- interstitial H near the interface of HfO2/SiO2 on Si0.5Ge0.5(001) strained to Si, 0.6 Å into the amorphous SiO2 from interface 1, the upper (001) face of Si0.5Ge0.5 against SiO2, bonded to 1 Ge + 1 Si at charge +1, bonded to 1 Si at charge -1, Fermi level at the VBM of Si0.5Ge0.5, against H2 molecules: DFT-HSE06 (remark: one site in one model; its depth differs with its charge; not checked against measurements) formation energy of the +1 charge state 0.92 eV
- ZnO (P63mc) with H on 1.39% of the O sites (5.9×10²⁰ cm⁻³), periodic array of neutral dopants, at the undoped r2SCAN lattice, no spin-orbit coupling: TASK on r²SCAN geometries (remark: not checked against measurements) Fermi energy measured from the bottom of the conduction band 0.709 eV
- α-cristobalite SiO₂ (101) with silanol number αOH = 4.9 nm⁻² (single silanols), O atom (in C4H10O2Sb; bonded to C and Sb) of the adsorbed product of the step O-H* + Sb(OEt)3 → O-Sb(OEt)2* + EtOH, θ = 0.61 nm⁻²: r²SCAN+rVV10 (remark: the product may have lower forms) d_O-C 1.43 Å, d_O-Sb 1.94 Å, height along the surface normal, measured from the adsorbate-free slab's topmost heavy atom 2.3 Å
- diffusion of the interstitial O along the Σ3 (112)[11̄0] symmetric tilt grain boundary in CsCl-type RuAl: RPBE (remark: not checked against measurements) point-defect segregation energy from bulk RuAl (negative if exothermic) -0.61 eV
- InGaZnO₄ (amorphous, surface OH: 6.9 nm⁻²), band of the O-H stretch of OH bonded to Ga and In (mixed with the O-H stretch of OH bonded to two Zn; one mode per cell) at the reacting site after the step O-H* + O-SiH3* → (O)2SiH2* + H2 (earlier: SiH3(NiPr2) binds at O-H and loses NiPr2 as HNiPr2), 1.2 nm² per periodic cell: DFT-PBEsol (remark: not checked against measurements; one small patch, and a learned potential made the glass; the product may have lower forms; rough, from few k-points) total in-plane IR intensity per cell (both components added) 46 km/mol
- wurtzite GaN, H–In complex (Hᵢ–In_Ga), M_tot = 1 μ_B at q = 0, M_tot = 0 μ_B at q = -1, metastable state at q = 0: DD-r²SCAN (remark: one charge is never the lowest (negative U); the pair isn't bound at some charges; such barriers missed their lab check, and real ones can be far lower) classical thermal barrier for electron capture from the 1D configuration-coordinate model, starting charge state 0 0.06 eV, Marcus barrier for conduction-band electron capture by the 0 charge state 0.11 eV, ΔEb for hole capture, q = -1 (classical, from potential energy curves along the configuration coordinate) 1.15 eV, Marcus barrier for hole capture in charge state -1 0.41 eV
- Nb(110) + 9.8 H/nm² (adsorbed on the bare surface), reaction H(g) → H(surface), 0.92 nm² slab cell: r²SCAN+rVV10 (remark: this method missed its lab check) avg. reaction energy, zero to current coverage -3.41 eV
- wurtzite AlN with Mg on 16.7% of the cation sites and Ti on 16.7% of the cation sites, (0001) film at -2% biaxial strain, one quasi-random Al32Mg8Ti8N48 cell, uniform polarization reversal through the layered hexagonal structure: r²SCAN+rVV10 volume per cation at the transition state 19.02 Å³, c/a ratio in the transition-state geometry 1.444, calculated band gap (at the transition state) 0.7 eV
- Si₂N₂O in Cmc2₁, N–C complex (N_O–C_N), lowest-energy configuration for each charge state: DFT-HSE06 (remark: its two charges lie on unlike sites or axes; not checked against measurements) ε(0/-) − Ev 2.22 eV, pressure coefficient of the (0/-1) charge transition level with respect to the valence band edge 58 meV/GPa, d[EC − ε(0/-1)]/dP 0 meV/GPa
- Ga₂O₃ (amorphous), Ga atom (bonded to 5 O; 3.79 Å from the defect) at an O vacancy holding one H (charge +1; as H on metal; the missing O was bonded to 3 Ga; nearest metals Ga at 1.8 Å, Ga at 2.2 Å, Ga at 2.3 Å, Ga at 3.1 Å and Ga at 3.6 Å): LAK on r²SCAN geometries (remark: such values missed their lab check; a learned potential made the glass) ⁷¹Ga quadrupolar coupling constant C_Q 11.8 MHz
- Sn(NMe2)4 adsorbed on bare In0.5Ga0.5As(110), intact molecule, surface coverage 0.51 nm^-2: r²SCAN+rVV10 (remark: partly dissociated, with a bond stretched by over 18%; the alloy is an ordered stand-in) shortest Sn(adsorbate)-As(surface) bond length 2.63 Å, shortest N(adsorbate)-In(surface) bond length 2.29 Å, shortest N(adsorbate)-Ga(surface) bond length 2.01 Å, largest change in Sn–N bond distance upon adsorption 0.546 Å, largest change in C–N bond distance upon adsorption -0.020 Å, largest change in C–H bond distance upon adsorption 0.016 Å
- tetragonal (P42/nmc) HfO2 with Al on 6.25% of the cation sites and H on 3.12% of the anion sites, stress-free, one quasi-random Hf30Al2O62H2 cell: r²SCAN+rVV10 Bader charge of Al (average) 2.59 e, Bader charge of Hf (average) 2.73 e, Bader charge of O (average) -1.38 e, Bader charge of H (average) -0.62 e
- transition state of the gas-phase protolysis Al(CH3CH(CH3)O)(CH3)2 + HI → Al(CH3CH(CH3)O)(CH3)I + CH4, reaction path with spin multiplicity 1: ωB97X-D3(BJ) imaginary frequency magnitude 620 cm-1, Al···H separation in the additional bonding contact between the reactants 1.95 Å, order of the additional aluminum-hydrogen bond between the two reacting species from Mayer analysis 0.12, Σq_Hirshfeld (atoms of reactant 1) -0.05 e
- monoclinic HfO2 in P21/c, Sc on Hf's site next to Si on Hf's site, charge -2, C1 symmetry, local vibrational mode: the highest of 2, mainly a stretch of O-Si: DFT-r2SCAN mode kinetic energy fraction on O at 1.65 Å from the defect's Si 0.71, KE(defect Si)/KE(mode) 0.17, mode kinetic energy fraction on O at 1.68 Å from the defect's Si 0.04
- initially adsorbate-free p(2×2) buckled-dimer Si₀.₅Ge₀.₅(100), bearing 0.8 adsorbed O atoms per nm², removal of one surface atom as GeO(g), 1.23 nm² slab cell: RPBE//r²SCAN+rVV10 (remark: not checked against measurements; a rebuilt layer, which a real surface needn't reach; an upper bound; one random arrangement of the alloy) energy of removal at the most favourable site found, using surface ligands where any are needed 3.40 eV
- B diffusion along the coincidence interface of Ir(111) with Si-terminated 3C-SiC(111), periodic interface cell with 4:3 surface cells, 30° between the lattices, SiC strain 1.9% × 1.9%: DFT-PBEsol (remark: the same calculation in r2SCAN missed its lab check; an idealized interface) segregation energy from the Ir lattice interior, most stable bulk site as reference (negative = stable segregation) -1.28 eV
- w-AlN, Mg–Ge complex (Mg_Al–Ge_Al), charge -1, spin 1/2, about C1 symmetry, nucleus: N with 3 Al at 1.87 to 1.89 Å and 1 Ge at 1.99 Å, 1.99 Å from the atom with the most spin: DFT-HSE06 (remark: this charge is never the stable one) smallest-magnitude principal value of the ¹⁴N hyperfine tensor 71.0 MHz, nitrogen-14 hyperfine interaction tensor eigenvalue with the middle absolute value 71.2 MHz, A(¹⁴N) principal value (largest in magnitude) 90.1 MHz, part of the ¹⁴N hyperfine constant a_iso due to core-electron spin polarization -5.12 MHz
- F occupying the oxygen site in amorphous 3:1:1 In-Ga-Zn oxide, at the oxygen site bound to gallium at 1.85 and 1.95 Å and to indium at 2.16 Å before defect formation: DD-PBE0 (remark: a learned potential made the glass; not checked against measurements; one site in one model) Fermi level, counted upwards from the conduction band minimum, at which the ion takes two electrons and parts into a neutral O vacancy and a distant ion (charge +1) 0.96 eV
- amorphous indium-zinc oxide (1:2 In:Zn), H atom (neighbours Zn at 1.83 Å (which has 4 O), In at 1.89 Å (5 O), In at 2.28 Å (5 O); nearest O at 2.41 and 2.48 Å) at interstitial H (charge -1; as H on metal; nearest metals Zn at 1.8 Å, In at 1.9 Å, In at 2.3 Å, Zn at 2.8 Å and Zn at 3.2 Å): HSE06 on r²SCAN geometries (remark: such values missed their lab check, which had only other elements; a learned potential made the glass; usually not the lowest form at this charge; includes a lasting rearrangement of the glass) NQCC C_Q for ²H -0.037 MHz, quadrupolar asymmetry parameter ηQ 0.26
- RhSi in P213, B20 structure, in tension along [100], other stresses relaxed: DFT-r2SCAN σ_true (tension, ε = 6.2%) 7.42 GPa, σ_true (tension, ε = 7.5%) 6.65 GPa
- Ga-site-doped GaSb (F-43m) with 5.5×10²⁰ Mg atoms per cm³ (3.12% of that sublattice), neutral dopants in a periodic supercell, lattice constants fixed at the undoped r2SCAN+rVV10 values, without SOC: TASK on r²SCAN geometries (remark: not checked against measurements) E_VBM − EF 0.257 eV, depth of the Fermi level below the CBM 1.184 eV
- interstitial Al at the (11-21) twin boundary in WC-type TaN, one solute atom per 0.66 nm²: DFT-r2SCAN (remark: not checked against measurements) E_seg at the most stable site, relative to a bulk TaN interstitial site (negative = bound) -5.71 eV
- rock-salt MgO, vacancy–B complex (V_Mg–B_Mg), charge -1, Cs symmetry, local vibrational mode: the 4th highest of 4: DFT-r2SCAN (remark: its lab check passed, but had no case like this; may lie within the host's longitudinal optical band) harmonic wavenumber ν̃ 742 cm-1, harmonic vibrational frequency with the defect's ¹¹B replaced by ¹⁰B 761 cm-1
- SnSSe (Se/Sn/S, bottom to top) atop monolayer SnSe₂, AbC BaC stacking, site order bottom to top, uppercase = anion, coherently strained layers: rev-vdW-DF2 (remark: not checked against measurements; sensitive to the choice of valence shells) total energy minus that of the AbC AcB-stacked structure 7.41 meV per unit cell, d_int (distance between the layers' facing atomic planes) 2.960 Å